## ordered GaSe0.75S0.25 (P3m1, #156), mercury substitutional on gallium (Hg_Ga) (site 2 of 8), 12.5% Hg-doped
r2SCAN+D3(BJ) results
lattice constant a: 3.710 Å
lattice constant c: 31.95 Å
mean distance from the doped site to its 4 nearest neighbours: 2.668 Å
change in volume per atom: 0.303 %